Computed values

⅔ H + ⅓ N on the C face of 3C-SiC(111) at −0.5% strain; DFT (PBEsol); energy of grafting: -0.451 eV per site
⅔ H + ⅓ I on Si(111) at −2.3% strain; DFT (PBEsol); energy of grafting: -0.271 eV per site
Ge(111) terminated with 2/3 H and 1/3 I; DFT (PBEsol); energy of grafting: -0.286 eV per site
⅔ CN + ⅓ P on the C face of 3C-SiC(111) at −1% strain; DFT (PBEsol); energy of grafting: 0.316 eV per site
⅓ Br + ⅓ H + ⅓ OLi on the Si face of 3C-SiC(111) at −0.5% strain; DFT (PBEsol); energy of grafting: -0.869 eV per site
(111) diamond surface with 2/3 ML F and 1/3 ML H coverage at a strain of −1.5%; DFT (PBEsol); energy of grafting: 0.705 eV per site
⅔ SH + ⅓ H on Si(111) at +0.7% strain; VASP (PBE); energy of grafting: -0.248 eV per site; ionization potential: 4.99 eV; χ: 4.46 eV
−0.7%-strained cubic SiC(111) with its carbon face terminated by equal fractions of CN, fluorine and phosphorus; VASP (PBE); energy of grafting: 0.658 eV per site; ionization potential: 9.10 eV; χ: 7.79 eV